Calculated properties

| Formula | System | Method | Remark | log10 of an upper bound on the high-pressure rate constant in s⁻¹ at 200 °C | log10 of an upper bound on the high-pressure rate constant in s⁻¹ at 300 °C | log10 of an upper bound on the high-pressure rate constant in s⁻¹ at 400 °C |
|---|---|---|---|---|---|---|
| gas-phase reaction ZnCl(OCH2CF3) → ZnCl + OCH2CF3 | - | a collision-limit estimate on ωB97M-V//PBE0-D3(BJ) | not checked against measurements; unsure, as CCSD(T) disagrees | -21.2 | -14.2 | -9.3 |
| the gas-phase reaction SbCl2(SH) → SbCl2 + SH | - | a collision-limit estimate on ωB97M-V//PBE0-D3(BJ) | not checked against measurements | -10.2 | -5.4 | -2.0 |
| gas-phase reaction SiH2(NHtBu)2 → SiH2(NHtBu) + NHtBu | - | a collision-limit estimate on ωB97M(2)//PBE0-D3(BJ) | not checked against measurements | -26.1 | -17.8 | -12.0 |
| gas-phase reaction [Y(NHMe)3]2 → 2 Y(NHMe)3 | - | a collision-limit estimate on CCSD(T)//PBE0-D3(BJ) | not checked against measurements | -9.5 | -4.4 | -0.9 |
| the gas-phase reaction Fe(dmamp)2 → Fe(dmamp) + dmamp | dmamp: 1-dimethylamino-2-methyl-2-propoxo | a collision-limit estimate on PBE0-D3(BJ) | not checked against measurements; the functionals disagree widely; a ground state's spin is unsure | -26.3 | -17.9 | -12.0 |
| gas-phase reaction NbCl4(NH2) → NbCl4 + NH2 | - | a collision-limit estimate on PBE0-D3(BJ) | not checked against measurements | -11.2 | -6.1 | -2.5 |
| gas-phase reaction WCl3(NMe2)3 → WCl3(NMe2)2 + NMe2 | - | a collision-limit estimate on CCSD(T)//PBE0-D3(BJ) | not checked against measurements | -4.3 | 0.0 | 3.0 |
| the gas-phase reaction BMe2(NEt2) → BMe(NEt2) + Me | - | a collision-limit estimate on ωB97M(2)//PBE0-D3(BJ) | not checked against measurements | -28.8 | -20.5 | -14.6 |
| the gas-phase reaction Se(iPr)2 → Se(iPr) + iPr | - | a collision-limit estimate on r²SCAN-D4//PBE0-D3(BJ) | not checked against measurements | -5.9 | -1.3 | 2.0 |
| gas-phase reaction SeCl(NHMe) → SeCl + NHMe | - | a collision-limit estimate on r²SCAN-D4//PBE0-D3(BJ) | not checked against measurements | -7.7 | -3.2 | -0.1 |
| the gas-phase reaction GaF3(AsH3) → GaF3 + AsH3 | - | a collision-limit estimate on ωB97M-V//PBE0-D3(BJ) | not checked against measurements | 9.3 | 10.6 | 11.5 |
| gas-phase reaction TeMe(NEtMe) → TeMe + NEtMe | - | a collision-limit estimate on ωB97M(2)//PBE0-D3(BJ) | not checked against measurements; spin-orbit coupling is treated only roughly | -0.7 | 2.7 | 5.1 |
| gas-phase reaction Ru(CO)4(NCMe) → Ru(CO)4 + MeCN | NCMe: acetonitrile | a collision-limit estimate on PBE0-D3(BJ) | not checked against measurements | 8.3 | 10.0 | 11.2 |
| gas-phase reaction NbCl4(NHtBu) → NbCl4 + NHtBu | - | a collision-limit estimate on ωB97M-V//PBE0-D3(BJ) | not checked against measurements | -7.4 | -2.6 | 0.7 |
| gas-phase reaction TiCp(NH2)3 → TiCp(NH2)2 + NH2 | - | a collision-limit estimate on ωB97M-V//PBE0-D3(BJ) | not checked against measurements; unsure, as CCSD(T) disagrees | -13.2 | -7.6 | -3.7 |
| the gas-phase reaction CoCp(CO)(CNMe) → CoCp(CNMe) + CO | CNMe: methyl isocyanide | a collision-limit estimate on r²SCAN-D4//PBE0-D3(BJ) | not checked against measurements | -2.7 | 1.0 | 3.5 |
| gas-phase reaction GaF2Cl → GaFCl + F | - | a collision-limit estimate on CCSD(T)//PBE0-D3(BJ) | not checked against measurements | -38.7 | -29.0 | -22.1 |
| gas-phase reaction BMe2(vinyl) → BMe2 + vinyl | - | a collision-limit estimate on ωB97M(2)//PBE0-D3(BJ) | not checked against measurements | -33.7 | -24.4 | -17.8 |
| the gas-phase reaction ZnMe(OCH2CF3) → ZnMe + OCH2CF3 | - | a collision-limit estimate on ωB97M(2)//PBE0-D3(BJ) | not checked against measurements | -25.7 | -18.0 | -12.6 |
| the gas-phase reaction ZrCpBr3 → ZrCpBr2 + Br | - | a collision-limit estimate on r²SCAN-D4//PBE0-D3(BJ) | not checked against measurements | -25.3 | -17.8 | -12.5 |
| gas-phase reaction Fe(dmap)2 → Fe(dmap) + dmap | dmap: 1-dimethylamino-2-propoxo | a collision-limit estimate on ωB97M-V//PBE0-D3(BJ) | not checked against measurements; the functionals disagree widely; a ground state's spin is unsure | -31.1 | -22.0 | -15.5 |
| gas-phase reaction NbPhCl4 → NbCl4 + Ph | - | a collision-limit estimate on ωB97M(2)//PBE0-D3(BJ) | not checked against measurements | -4.2 | -0.1 | 2.7 |
| gas-phase reaction Mg(tBu)Cl → MgCl + tBu | - | a collision-limit estimate on CCSD(T)//PBE0-D3(BJ) | not checked against measurements | -3.9 | 0.1 | 2.9 |
| gas-phase reaction Ti(NEt2)(OMe)3 → Ti(NEt2)(OMe)2 + OMe | - | a collision-limit estimate on ωB97M-V//PBE0-D3(BJ) | not checked against measurements; unsure, as CCSD(T) disagrees | -23.0 | -15.6 | -10.4 |